{"formula": "MgRuSi₄", "sg": "Fmmm", "case": "neutral Si_Ru center, 24-site supercell, all Δμ = 0 relative to the elemental phases", "xc": "WC", "remark": "doubtful: it includes the strain energy of another functional's geometry", "defect formation enthalpy ΔH_f [eV]": 4.95}
{"formula": "TiTaSb", "sg": "I4/mmm", "case": "neutral V_Ti center, 30 atoms/cell", "xc": "r2SCAN+SOC", "density of states N(E) averaged over approximately E_F ± 0.4 eV [states/eV per atom]": 0.619}
{"formula": "PbSe2", "sg": "I4/mcm", "case": "(100) surface, 12.8 Å film", "xc": "TASK", "electron affinity [eV]": 4.13}
{"formula": "CuBi₃O₆(110) surface", "sg": "P2/m", "case": "9.5 Å thick layer", "xc": "HSEsol", "remark": "doubtful: it includes the strain energy of another functional's geometry", "surface formation energy [J m⁻²]": 0.44}
{"formula": "Al₂PAs", "sg": "Pca2₁", "case": "S_As center, on 1 of 8 sublattice sites", "xc": "HSE06 hybrid DFT", "computed E_LUMO − E_HOMO [eV]": 0.553, "M_tot per cell [μB]": 1, "largest on-site spin moment [μB]": 0.128}
{"formula": "CuInTe₂", "sg": "I-42d", "case": "Lu_In center, on 1 of 8 sublattice sites", "xc": "r2SCAN meta-GGA", "avg. dopant–NN distance (4 neighbors) [angstrom]": 2.887, "relative change in volume per atom [%]": 0.744}
{"formula": "ZrSi2C3", "sg": "Pmm2", "case": "neutral C vacancy (site 4 of 4), 48-atom cell, from the pure elements", "xc": "r2SCAN meta-GGA", "defect formation enthalpy ΔH_f [eV]": 3.55}
{"formula": "dittmarite-type KH₂MnPO₅(100) surface", "case": "8.5 Å thick layer", "xc": "LDA+U", "remark": "not the ground state", "ionisation energy [eV]": 5.51}
{"formula": "YFe2O4", "sg": "C2/m", "case": "neutral Y vacancy, 28-atom cell", "xc": "DFT (PBEsol)", "density of states N(E) averaged over approximately E_F ± 0.4 eV [states/eV per atom]": 0.505, "spin polarization near E_F [%]": 6.41, "M_tot per cell [μB]": 0.235, "largest on-site spin moment [μB]": 3.400}
{"formula": "Sr2CaAsPO8", "sg": "R3m", "xc": "HSE06 hybrid DFT", "remark": "doubtful: it includes the strain energy of another functional's geometry", "mixing enthalpy with respect to R-3m Sr₂CaP₂O₈ and R-3m Sr₂CaAs₂O₈ [meV atom⁻¹]": 9.351}
{"formula": "CsRbTlSb(100) surface", "sg": "Imm2", "case": "9.2 Å thick layer", "xc": "MS-B86bl", "remark": "doubtful: it includes the strain energy of another functional's geometry", "surface formation energy [J m⁻²]": 0.12}
{"formula": "CrZnSF₅", "sg": "P1", "case": "Al_Zn center (4-fold site), on 1 of 4 sublattice sites", "xc": "HSE06 hybrid DFT", "substitution energy [eV]": -3.65}
{"formula": "LaYSc₂Cu₄O₈", "sg": "C2/m", "xc": "DFT (PBEsol)", "remark": "doubtful: it relaxed to a cell whose proportions differ from the given one's by over 8%", "mixing enthalpy with respect to P-3m1 YScCu₂O₄ and P-3m1 LaScCu₂O₄ [meV atom⁻¹]": 0.358, "hole effective mass (harmonic mean over directions) [mₑ]": 1.746}
{"formula": "PdAu₃Al(001) surface", "sg": "C2/m", "case": "18.4 Å thick layer", "xc": "HSE06 hybrid DFT", "remark": "doubtful: it includes the strain energy of another functional's geometry", "surface formation energy [J m⁻²]": 1.14}
{"formula": "D022 Pd₃In", "case": "Sn_Pd center (site 2 of 2), on 1 of 24 sublattice sites", "xc": "BEEF-vdW", "remark": "doubtful: it includes the strain energy of another functional's geometry", "substitution energy [eV]": 0.26}
{"formula": "CrMn₂AuN", "sg": "P2", "case": "As_Au center, on 1 of 6 sublattice sites", "xc": "vdW-DF-cx", "density of states N(E) averaged over approximately E_F ± 0.4 eV [states/eV per atom]": 0.873, "spin polarization near E_F [%]": -0.10, "M_tot per cell [μB]": 1.922, "largest on-site spin moment [μB]": 2.957}
{"formula": "HfSnS₂Te₂", "sg": "P3m1", "case": "neutral V_S center (site 1 of 4), 36-site supercell, all Δμ = 0 relative to the elemental phases", "xc": "HSE06+D3(BJ)", "remark": "doubtful: it includes the strain energy of another functional's geometry", "defect formation enthalpy ΔH_f [eV]": 4.60}
{"formula": "HfGe₃O₈", "sg": "P2/m", "case": "neutral Liᵢ center, 48 atoms/cell", "xc": "r2SCAN meta-GGA", "computed width of the largest electronic gap close to E_F [eV]": 2.384, "computed E_LUMO − E_HOMO [eV]": 0.000}
{"formula": "InAl₃B₂As₆", "sg": "P1", "xc": "r2SCAN meta-GGA", "computed E_LUMO − E_HOMO [eV]": 0.191}
{"formula": "CuIrIn₄", "sg": "P4/mmm", "xc": "DFT-LDA", "bulk modulus K [GPa]": 99}
{"formula": "Mn₃Fe₄", "sg": "R3", "case": "Ni_Fe center (site 2 of 2), on 1 of 20 sublattice sites", "xc": "HSE06 hybrid DFT", "density of states N(E) averaged over approximately E_F ± 0.4 eV [states/eV per atom]": 0.367, "spin polarization near E_F [%]": -26.02, "M_tot per cell [μB]": 119.3, "largest on-site spin moment [μB]": 4.115}
{"formula": "Cs2PbCl6", "sg": "P-3m1", "case": "(10-10) surface, 18.9 Å film", "xc": "N12", "electron affinity [eV]": 4.74}
{"formula": "BaHAt", "sg": "P4/nmm", "xc": "r2SCAN+SOC", "hole effective mass (harmonic mean over directions) [mₑ]": 0.520}
{"formula": "M-type LuTaO₄", "xc": "HSE06+BSE", "remark": "doubtful", "ground-state direct-exciton binding energy [eV]": 0.812, "first bright exciton energy E_X [eV]": 5.301, "n_BSE(589 nm)": 2.187}
{"formula": "Ca₈Mg₂Rh", "case": "(001) thin film, thickness: approx. 13 Å, indexing: ordered cell, substitution: Ba for outermost Ca", "xc": "HSE06 hybrid DFT", "density of states N(E) averaged over approximately E_F ± 0.2 eV [states/eV per atom]": 0.788}
{"formula": "SrZn₂", "sg": "P6₃/mmc", "case": "Cd_Zn center (6-fold site), on 1 of 24 sublattice sites", "xc": "DFT (PBEsol)", "density of states N(E) averaged over approximately E_F ± 0.4 eV [states/eV per atom]": 0.526}
{"formula": "Ni4ZnAl3", "sg": "P4/mmm", "xc": "SevenNet-0 (machine-learned potential)", "bulk modulus K [GPa]": 157}
{"formula": "Na₃AuO₂", "sg": "P4₂/mnm", "case": "Mg_Au center, on 1 of 8 sublattice sites", "xc": "r2SCAN+rVV10", "computed width of the largest electronic gap close to E_F [eV]": 1.095, "computed E_LUMO − E_HOMO [eV]": 0.390}
{"formula": "Be₂Zn₃SSe₄", "sg": "Cm", "case": "neutral Sᵢ center, 30 atoms/cell", "xc": "GW (G0W0@PBE)", "computed width of the largest electronic gap close to E_F [eV]": 3.379, "computed E_LUMO − E_HOMO [eV]": 3.379}
{"formula": "La₂NiGa₆(111) surface", "sg": "Fm-3m", "case": "10.2 Å thick layer", "xc": "SOGGA", "density of states N(E) averaged over approximately E_F ± 0.2 eV [states/eV per atom]": 0.566}
{"formula": "Hf₅In₃", "sg": "Cmmm", "case": "neutral V_In center (next to 10 Hf and 2 In), 32 atoms/cell", "xc": "HSE06 hybrid DFT", "density of states N(E) averaged over approximately E_F ± 0.4 eV [states/eV per atom]": 0.648}
{"formula": "InSbSSe₂", "case": "neutral Se_In center in a sheet, 35 atoms/cell", "xc": "DFT (PBEsol)", "remark": "doubtful: the cell isn't fully relaxed", "electron affinity [eV]": 4.68}